Calculated properties

wurtzite BeTe, carriers: electrons | a thermal average over PBEsol's bands (fitted to HSE06's, with spin-orbit coupling) | m*_cond (electrons, HSE06 bands) 0.367 m₀
Cu₂Al₂Te₃Se in Fmm2, no. 42, carriers: electrons | a thermal average over PBEsol's bands (fitted to HSE06's, with spin-orbit coupling) | m*_cond (electrons, HSE06 bands) 0.257 m₀
CuAlS₂ in P4̄2c, no. 112 | a thermal average over PBEsol's bands (fitted to HSE06's) | m*_cond (electrons, HSE06 bands) 0.269 m₀
rutile GeO₂, carriers: electrons | a thermal average over PBEsol's bands (fitted to HSE06's) | m*_cond (electrons, HSE06 bands) 0.280 m₀
TiO2-II in Pbcn, carriers: both | a thermal average over PBEsol's bands (fitted to HSE06's) | m*_cond (electrons, HSE06 bands) 2.713 m₀ | HSE06 hole conductivity mass m*_cond 1.069 m₀
ZnIn₂GeP₄ in I4̄2m, no. 121, carriers: electrons | a thermal average over PBEsol's bands (fitted to HSE06's) | m*_cond (electrons, HSE06 bands) 0.180 m₀